gaseous Ni(EtCp)(SiH3) | ωB97X-D3(BJ) | molecular dipole moment: 3.16 D